DFT results

We ran harmonic transition-state theory on rev-vdW-DF2 on the reaction Sc(N(CH3)2)3* → Sc(N(CH3)2)2* + N(CH3)2* on Al/Sc-terminated Al3Sc(111) precovered with 6.9 CH3 per nm² (A = 2.03 nm²) (remark: this method missed its lab check on clean surfaces' barriers; getting through the layer probably has a higher barrier; may be too fast, as any rise to the separated fragments isn't counted) and found that its log10 of the forward rate constant in s⁻¹ at 200 °C is 0.5, its log10 of the forward rate constant in s⁻¹ at 300 °C is 2.1, its log10 of the forward rate constant in s⁻¹ at 400 °C is 3.3 and its log₁₀ of the reaction probability per gas-surface collision at 300 °C, without blocking by the layer is -5.4.

We ran harmonic transition-state theory on RPBE//rev-vdW-DF2 on loss of one H atom from adsorbed CH2CHCH to the surface, forming CHCHCH* and H*, on Al-terminated NiAl(100) and found that its log10 of the forward rate constant in s⁻¹ at 200 °C is 5.4, its log10 of the forward rate constant in s⁻¹ at 300 °C is 6.9, its log10 of the forward rate constant in s⁻¹ at 400 °C is 7.9 and its log10 kb (s⁻¹ per site, unit coverages) at 300 °C is 0.2.

When the reaction ZrCp2Cl2* + H* → ZrCpCl2* + CpH* on Al-terminated D023-ZrAl3(110) is calculated with harmonic transition-state theory on RPBE//rev-vdW-DF2 (remark: a lower path, on which other bonds change too, may exist; only an estimate, as no saddle converged), the log10 of the forward rate coefficient in s⁻¹ per surface site at 200 °C, for unit coverages of the reactants is -9.2, the log10 of the forward rate coefficient in s⁻¹ per surface site at 300 °C, for unit coverages of the reactants is -5.3, the log10 of the forward rate coefficient in s⁻¹ per surface site at 400 °C, for unit coverages of the reactants is -2.6 and the log10 kb (s⁻¹ per site, unit coverages) at 300 °C is -4.2.

When the reaction Hf(NH2)Cp2Cl* → Hf(HCl)Cp2(NH)* on Hf/N-terminated HfN(100) is calculated with harmonic transition-state theory on RPBE//rev-vdW-DF2 (remark: the barrier may be far too high, as the path may not begin at the reactant's lowest pose; the path's real top is probably higher; probably too high; only an estimate, as no saddle converged; a reactant or product has no intact minimum), the log10 of the forward rate constant in s⁻¹ at 200 °C is -16.9, the log10 of the forward rate constant in s⁻¹ at 300 °C is -11.2 and the log10 of the forward rate constant in s⁻¹ at 400 °C is -7.2.

We ran harmonic transition-state theory on rev-vdW-DF2 on splitting of BH2OC(CH3)(CHC(CH3)(O))* on Ru(10-15) into co-product adsorbates acetylacetonate (acac*) and BH2* (acac: acetylacetonate) (remark: this method missed its lab check on barriers; a lower, chelated state may have been missed) and found that its log10 of the forward rate constant in s⁻¹ at 200 °C is 6.7, its log10 of the forward rate constant in s⁻¹ at 300 °C is 8.0 and its log10 of the forward rate constant in s⁻¹ at 400 °C is 8.9.

When MoF6* dissociation into MoF5* and F* on Si-terminated Mo3Si(110) with 17.7 preadsorbed Mo atoms per nm² (A = 1.35 nm²) is calculated with harmonic transition-state theory on optB88-vdW//rev-vdW-DF2 (remark: the same calculation in rev-vdW-DF2 missed its lab check on clean surfaces' barriers; it may split as it lands; no saddle, as the path falls straight to the products; may be too fast, as any rise to the separated fragments isn't counted), the log10 of the forward rate constant in s⁻¹ at 200 °C is 12.4, the log10 of the forward rate constant in s⁻¹ at 300 °C is 12.4 and the log10 of the forward rate constant in s⁻¹ at 400 °C is 12.4.

We ran harmonic transition-state theory on rev-vdW-DF2 on loss of one H atom from adsorbed CH3N(CH3)CH2CH2NCH3 to the surface, forming CH3N(CH3)CH2CHNCH3* and H*, on Al-terminated Ni2Al3(10-11) (remark: this method missed its lab check on barriers) and found that its log10 of the forward rate constant in s⁻¹ at 200 °C is 0.7, its log10 of the forward rate constant in s⁻¹ at 300 °C is 3.1, its log10 of the forward rate constant in s⁻¹ at 400 °C is 4.7 and its log10 kb (s⁻¹ per site, unit coverages) at 300 °C is -0.7.

We ran harmonic transition-state theory on rev-vdW-DF2 on the dissociation of adsorbed H2O2 into adsorbed OOH and H on Ir(111) with 1.9 preadsorbed Cp ligands per nm² (A = 1.61 nm²) (remark: this method missed its lab check on clean surfaces' barriers; the layer has a lower arrangement that the search missed) and found that its log10 of the forward rate constant in s⁻¹ at 200 °C is 9.8, its log10 of the forward rate constant in s⁻¹ at 300 °C is 10.3 and its log10 of the forward rate constant in s⁻¹ at 400 °C is 10.6.

We ran harmonic transition-state theory on r²SCAN+rVV10//rev-vdW-DF2 on the elementary step SiHI2* → SiHI* + I* at the Si/Ti-terminated (0001) surface of Ti5Si3 (remark: the same calculation in rev-vdW-DF2 missed its lab check on barriers; run without spin, with rev-vdW-DF2's change with spin added; the program warned about an electronic state; further bonds break past the saddle) and found that its log10 of the forward rate constant in s⁻¹ at 200 °C is 4.1, its log10 of the forward rate constant in s⁻¹ at 300 °C is 5.6, its log10 of the forward rate constant in s⁻¹ at 400 °C is 6.7 and its log10 kb (s⁻¹ per site, unit coverages) at 300 °C is -6.2.

We ran harmonic transition-state theory on RPBE//rev-vdW-DF2 on the dissociation of adsorbed CH3CH2I into adsorbed CH2CH2I and H on Mo(110) with 2.3 preadsorbed Cp ligands per nm² (A = 1.75 nm²) (remark: the saddle is mainly another motion than the bond's breaking; further bonds break past the saddle) and found that its log10 of the forward rate constant in s⁻¹ at 200 °C is 10.4, its log10 of the forward rate constant in s⁻¹ at 300 °C is 10.8 and its log10 of the forward rate constant in s⁻¹ at 400 °C is 11.0.

We ran harmonic transition-state theory on rev-vdW-DF2 on the reaction CH3OH* → CH3O* + H* on Al/Cu-terminated θ-CuAl2(101) (remark: this method missed its lab check on barriers) and found that its log10 of the forward rate constant in s⁻¹ at 200 °C is 10.3, its log10 of the forward rate constant in s⁻¹ at 300 °C is 10.7, its log10 of the forward rate constant in s⁻¹ at 400 °C is 11.1, its log10 kb (s⁻¹ per site, unit coverages) at 300 °C is 2.4 and its log10 of the reactive uptake coefficient per gas-surface collision at T = 300 °C is -0.1.

We ran harmonic transition-state theory on r²SCAN+rVV10//rev-vdW-DF2 on the reaction TiCpCl2* → TiCl2* + (Cp)* on Si/Ti-terminated C54-TiSi2(131) (axes a < b < c) (remark: the same calculation in rev-vdW-DF2 missed its lab check on barriers; the barrier may be too low, as DFT didn't follow the whole path; a much lower path may exist; DFT didn't follow the whole path) and found that its log10 of the forward rate constant in s⁻¹ at 200 °C is -0.4, its log10 of the forward rate constant in s⁻¹ at 300 °C is 2.0, its log10 of the forward rate constant in s⁻¹ at 400 °C is 3.7 and its log10 kb (s⁻¹ per site, unit coverages) at 300 °C is 0.3.

We ran harmonic transition-state theory on RPBE//rev-vdW-DF2 on the reaction Cu(CF2C(O)CHC(CF3)O)(cod)* → Cu(cod)* + CF2C(O)CHC(CF3)O* on Al/Cu-terminated η2-CuAl(001) (axes b < c < a) (cod: 1,5-cyclooctadiene) and found that its log10 of the forward rate constant in s⁻¹ at 200 °C is 13.0, its log10 of the forward rate constant in s⁻¹ at 300 °C is 13.1, its log10 of the forward rate constant in s⁻¹ at 400 °C is 13.1 and its log10 kb (s⁻¹ per site, unit coverages) at 300 °C is 4.8.

We ran harmonic transition-state theory on r²SCAN+rVV10//rev-vdW-DF2 on the elementary step CCO* → C2* + O* on CHC-covered Rh(111) with 3.0 preadsorbed CHC per nm² (A = 1.01 nm²) (remark: the same calculation in rev-vdW-DF2 missed its lab check on clean surfaces' barriers; the slab's lower magnetic state isn't used) and found that its log10 of the forward rate constant in s⁻¹ at 200 °C is -16.7, its log10 of the forward rate constant in s⁻¹ at 300 °C is -11.6, its log10 of the forward rate constant in s⁻¹ at 400 °C is -8.0 and its log10 kb (s⁻¹ per site, unit coverages) at 300 °C is -1.9.

When TiI4* dissociation into TiI3* and I* on Al-terminated Al3Ti(110) with 17.9 preadsorbed Ti atoms per nm² (A = 1.4 nm²) is calculated with harmonic transition-state theory on rev-vdW-DF2 (remark: this method missed its lab check on clean surfaces' barriers; the program warned about an electronic state; it may split as it lands; may be too fast, as any rise to the separated fragments isn't counted), the log10 of the forward rate constant in s⁻¹ at 200 °C is 12.2, the log10 of the forward rate constant in s⁻¹ at 300 °C is 12.3 and the log10 of the forward rate constant in s⁻¹ at 400 °C is 12.3.

We ran harmonic transition-state theory on RPBE//rev-vdW-DF2 on the reaction NiI* → Ni* + I* on Ni/Si-terminated NiSi(010) (axes b < a < c) and found that its log10 of the forward rate constant in s⁻¹ at 200 °C is 9.6, its log10 of the forward rate constant in s⁻¹ at 300 °C is 10.1, its log10 of the forward rate constant in s⁻¹ at 400 °C is 10.4 and its log10 kb (s⁻¹ per site, unit coverages) at 300 °C is 11.8.

When CHCCHC(ads) → CCHCC(ads) + H(ads) on HfSi(210) (Si termination, b < c < a setting) is calculated with harmonic transition-state theory on rev-vdW-DF2 (remark: this method missed its lab check on barriers), the log10 of the forward rate constant in s⁻¹ at 200 °C is 2.2, the log10 of the forward rate constant in s⁻¹ at 300 °C is 4.2, the log10 of the forward rate constant in s⁻¹ at 400 °C is 5.6 and the log10 kb (s⁻¹ per site, unit coverages) at 300 °C is 7.9.

We ran harmonic transition-state theory on r²SCAN+rVV10//rev-vdW-DF2 on the elementary step CHCHCHCHCCH* → CHCCHCHCHC* + H* at the N/Ti-terminated (100) surface of TiN (remark: the same calculation in rev-vdW-DF2 missed its lab check on barriers) and found that its log10 of the forward rate constant in s⁻¹ at 200 °C is 0.7, its log10 of the forward rate constant in s⁻¹ at 300 °C is 2.8, its log10 of the forward rate constant in s⁻¹ at 400 °C is 4.3 and its log10 kb (s⁻¹ per site, unit coverages) at 300 °C is 9.5.

When the reaction AlH3(N(CH3)3)* → AlH2(N(CH3)3)* + H* on Al-terminated γ-TiAl(110) precovered with 17.5 Al per nm² (A = 1.37 nm²) is calculated with harmonic transition-state theory on optB88-vdW//rev-vdW-DF2 (remark: the same calculation in rev-vdW-DF2 missed its lab check on clean surfaces' barriers; may be too fast, as any rise to the separated fragments isn't counted), the log10 of the forward rate constant in s⁻¹ at 200 °C is 9.8, the log10 of the forward rate constant in s⁻¹ at 300 °C is 10.5, the log10 of the forward rate constant in s⁻¹ at 400 °C is 11.0 and the log10 of the reactive uptake coefficient per gas-surface collision at T = 300 °C is 0.0.

When the reaction MoH2(Cp)* → MoH(Cp)* + H* on Si-terminated Mo5Si3(110) is calculated with harmonic transition-state theory on rev-vdW-DF2 (remark: this method missed its lab check on barriers), the log10 of the forward rate constant in s⁻¹ at 200 °C is 13.0, the log10 of the forward rate constant in s⁻¹ at 300 °C is 13.1, the log10 of the forward rate constant in s⁻¹ at 400 °C is 13.1 and the log10 kb (s⁻¹ per site, unit coverages) at 300 °C is 10.3.

We ran harmonic transition-state theory on rev-vdW-DF2 on the elementary step CH3NC(CH3)NCH2* + * → CH3NC(CH3)NCH* + H* on Cu(111) (remark: this method missed its lab check on barriers) and found that its log10 of the forward rate constant in s⁻¹ at 200 °C is 2.6, its log10 of the forward rate constant in s⁻¹ at 300 °C is 4.5, its log10 of the forward rate constant in s⁻¹ at 400 °C is 5.8, its log10 kb (s⁻¹ per site, unit coverages) at 300 °C is 8.0 and its log10 of the reactive uptake coefficient per gas-surface collision at T = 300 °C is -1.0.

When the dissociation of adsorbed Al(N(CH3)2)(Cp) into adsorbed Al(N(CH3)2) and adsorbed Cp on the Al/Ru-terminated RuAl(110) surface is calculated with harmonic transition-state theory on optB88-vdW//rev-vdW-DF2 (remark: the same calculation in rev-vdW-DF2 missed its lab check on barriers; an adsorbate's ring lies on the surface, and has nearly left its metal), the log10 of the forward rate constant in s⁻¹ at 200 °C is 10.8, the log10 of the forward rate constant in s⁻¹ at 300 °C is 11.6 and the log10 of the forward rate constant in s⁻¹ at 400 °C is 12.1.

We ran harmonic transition-state theory on RPBE//rev-vdW-DF2 on Co(CO)* → Co* + CO* on the Co(0001) surface (remark: a ligand is bound by another atom than usual) and found that its log10 of the forward rate constant in s⁻¹ at 200 °C is 13.0, its log10 of the forward rate constant in s⁻¹ at 300 °C is 12.9 and its log10 of the forward rate constant in s⁻¹ at 400 °C is 12.9.

When SiHCl3* → SiHCl2* + Cl* on Co-precovered Co/Si-terminated CoSi(100) (20.5 Co/nm²) (A = 1.17 nm²) is calculated with harmonic transition-state theory on optB88-vdW//rev-vdW-DF2 (remark: the same calculation in rev-vdW-DF2 missed its lab check on clean surfaces' barriers; it may split as it lands; further bonds break past the saddle), the log10 of the forward rate constant in s⁻¹ at 200 °C is 10.0, the log10 of the forward rate constant in s⁻¹ at 300 °C is 10.4 and the log10 of the forward rate constant in s⁻¹ at 400 °C is 10.7.

When CHCCHCHCO* dissociation into CHCHCCH* and CO* on Pt(111) is calculated with harmonic transition-state theory on optB88-vdW//rev-vdW-DF2 (remark: the same calculation in rev-vdW-DF2 missed its lab check on barriers), the log10 of the forward rate constant in s⁻¹ at 200 °C is 7.3, the log10 of the forward rate constant in s⁻¹ at 300 °C is 8.4, the log10 of the forward rate constant in s⁻¹ at 400 °C is 9.2 and the log10 kb (s⁻¹ per site, unit coverages) at 300 °C is 4.0.

When the reaction Si3H8* → SiH3SiHSiH3* + H* on Si-terminated tetragonal WSi2(112) precovered with 6.4 Br per nm² (1.24 nm² cell) is calculated with harmonic transition-state theory on rev-vdW-DF2 (remark: this method missed its lab check on clean surfaces' barriers; the surface itself rearranges; the layer has a lower arrangement that the search missed; the layer rearranges into a higher form than its reference, and a lower one may exist), the log10 of the forward rate constant in s⁻¹ at 200 °C is 0.8, the log10 of the forward rate constant in s⁻¹ at 300 °C is 2.6 and the log10 of the forward rate constant in s⁻¹ at 400 °C is 3.9.

We ran harmonic transition-state theory on RPBE//rev-vdW-DF2 on the surface reaction SiCl2CH3(ads) → SiClCH3(ads) + Cl(ads) on ScSi(010) with mixed Sc/Si termination (c < a < b) (remark: no saddle was found on the path; a reactant or product has no intact minimum; further bonds break past the saddle) and found that its log10 of the forward rate constant in s⁻¹ at 200 °C is 12.9, its log10 of the forward rate constant in s⁻¹ at 300 °C is 13.0 and its log10 of the forward rate constant in s⁻¹ at 400 °C is 13.1.

We ran harmonic transition-state theory on r²SCAN+rVV10//rev-vdW-DF2 on the reaction H2* → 2 H* on Si-terminated MnP-type RhSi(011) (axes b < a < c) precovered with 8.8 Cl per nm² (1.58 nm² cell) (remark: the same calculation in rev-vdW-DF2 missed its lab check on clean surfaces' barriers) and found that its log10 of the forward rate constant in s⁻¹ at 200 °C is 13.0, its log10 of the forward rate constant in s⁻¹ at 300 °C is 13.1, its log10 of the forward rate constant in s⁻¹ at 400 °C is 13.1, its log10 kb (s⁻¹ per site, unit coverages) at 300 °C is 6.5 and its log₁₀ of the reaction probability per gas-surface collision at 300 °C, without blocking by the layer is -0.5.

We ran harmonic transition-state theory on r²SCAN+rVV10//rev-vdW-DF2 on the reaction SiH3N(C(CH3)(NCH(CH3)2))(CH(CH3)2)* → iPr-amd* + SiH3* on Co/Si-terminated CoSi2(110) (iPr-amd: N,N'-diisopropylacetamidinate) (remark: the same calculation in rev-vdW-DF2 missed its lab check on barriers; a lower, chelated state may have been missed; the path may rise further; it probably has a faster way to split; only an estimate, as no saddle converged) and found that its log10 of the forward rate constant in s⁻¹ at 200 °C is 12.5, its log10 of the forward rate constant in s⁻¹ at 300 °C is 12.4 and its log10 of the forward rate constant in s⁻¹ at 400 °C is 12.4.

We ran harmonic transition-state theory on optB88-vdW//rev-vdW-DF2 on the fragmentation Ta(CH3)3(NH2)Cl2(a) → Ta(CH3)3Cl2(a) + NH2(a) on (10-11)-oriented ε-TaN with nitrogen termination (remark: the same calculation in rev-vdW-DF2 missed its lab check on barriers; a bond is so stretched that an adsorbate may be little more than its pieces; a pose with a barely broken bond is lower; the barrier may be too low, as DFT didn't follow the whole path) and found that its log10 of the forward rate constant in s⁻¹ at 200 °C is 12.1, its log10 of the forward rate constant in s⁻¹ at 300 °C is 12.3 and its log10 of the forward rate constant in s⁻¹ at 400 °C is 12.4.

We ran harmonic transition-state theory on r²SCAN+rVV10//rev-vdW-DF2 on SiCl4* dissociation into SiCl3* and Cl* on Si-terminated TaSi2(10-12) with 6.5 preadsorbed I atoms per nm² (A = 1.53 nm²) (remark: the same calculation in rev-vdW-DF2 missed its lab check on clean surfaces' barriers; the surface itself rearranges; an adsorbed state may be short-lived; the barrier may be too high, as the path starts above the reactants' lowest state; the layer rearranges into a higher form than its reference, and a lower one may exist; the search may have missed a lower arrangement of the layer; DFT didn't follow the whole path; may be too fast, as any rise to the separated fragments isn't counted) and found that its log10 of the forward rate constant in s⁻¹ at 200 °C is -22.9, its log10 of the forward rate constant in s⁻¹ at 300 °C is -16.8 and its log10 of the forward rate constant in s⁻¹ at 400 °C is -12.5.

When the NiSi2(111) surface reaction SiH2I2* → SiH2I* + I* (Si-terminated slab, 15.6 at./nm² of preadsorbed Si) (A = 1.15 nm²) is calculated with harmonic transition-state theory on RPBE//rev-vdW-DF2 (remark: the reactant is unbound in this method, so this means little), the log10 of the forward rate constant in s⁻¹ at 200 °C is 6.6, the log10 of the forward rate constant in s⁻¹ at 300 °C is 7.6 and the log10 of the forward rate constant in s⁻¹ at 400 °C is 8.3.